Calculated properties

According to hybrid DFT (HSE06), SnSiGe2 (P-4m2) has a calculated band gap of 0.61 eV.
At the SevenNet-0 (machine-learned potential) level, NiAs-type vanadium monophosphide shows a formation energy of -0.83 eV per atom. In the lab, VP (P63/mmc) shows a formation enthalpy of -255.2 kJ/mol (298 K).